Calculated properties

Task: estimate the AM05 result for neutral interstitial In in Cl6 In2 Na1 Sc1 in R3 (30-atom cell) (remark: doubtful: the moment doesn't fit the electron count, so bands are partly filled on this k-mesh).
Answer: net magnetic moment of the simulation cell (spin only) 0.701 Bohr magnetons and maximum atom-resolved spin moment 0.083 Bohr magnetons

Task: estimate the DFT (r2SCAN) result for I on the Se site (next to 3 Cd and 1 Zn) in ordered Cd0.375Zn0.625S0.625Se0.375 in Pm (1 in 6).
Answer: unit-cell parameter a 6.988 Å, b 4.014 Å, length of lattice vector c 13.63 Å, mean distance between the dopant and its 4 nearest neighbours 2.926 Å and relative change in mean atomic volume 3.010 %

Task: estimate the r2SCANh result for Al on the Nb site in niobium(V) oxide in P-1 (1 in 8).
Answer: calculated energy separation between the highest filled and lowest empty states 0.996 eV, net magnetic moment of the simulation cell (spin only) 2 Bohr magnetons and maximum atom-resolved spin moment 1.119 Bohr magnetons

Q: What does r2SCAN+D3(BJ) give for Nb on the Hf site (site 2 of 3) in a sheet of ordered Hf0.75Ti0.25SSe (1 in 9) (remark: doubtful)?
A: The calculated largest eigenvalue gap in the neighborhood of the Fermi level is 0.377 eV.

Task: estimate the r2SCAN+rVV10 result for a neutral vacant Nb site in Bi1 Nb2 Pd9 in P4/mmm (24-atom cell).
Answer: electronic density of states near the Fermi level (within about 0.4 eV) 0.433 states/eV per atom

Task: estimate the r2SCAN+SOC result for Ta on the Y site in Bi1 Cu1 Ge1 Y2 in P63/mmc (1 in 12).
Answer: electronic density of states near the Fermi level (within about 0.4 eV) 0.335 states/eV per atom

Q: What does LDA+U give for Mg2Zn3S3Te2 in R3m?
A: The calculated Eg is 0.6 eV.

Q: What does TM give for a (0 1 0) slab of Al1 Ba1 Cu2 in Pmmn (10.4 Å film) (remark: doubtful: it includes the strain energy of another functional's geometry)?
A: The surface energy γ is 1.1 J m⁻².

Task: estimate the PET-MAD-S 1.6 (machine-learned potential) result for Ag2 S2 Sr1 in P-3m1.
Answer: lowest ω_opt(Γ) (< 0 if imaginary) 64.74 cm^-1

Q: What does r2SCAN+rVV10 give for Bi1 Ge2 S2 Sb1 Te3 in Cm (remark: doubtful: it includes the strain energy of another functional's geometry)?
A: The ΔH_mix relative to Ge2Bi2S2Te3 (R3m) and Ge2Sb2S2Te3 (R3m) is -1.021 meV/atom.

Task: estimate the DFT (PBEsol) result for ordered BaS0.8Te0.2 in Immm.
Answer: volume per atom 34 Å^3/atom

Q: What does PBEsol+D3 give for Bi2 Sb4 Se1 Te8 in Cm?
A: The calculated Eg is 0.3 eV.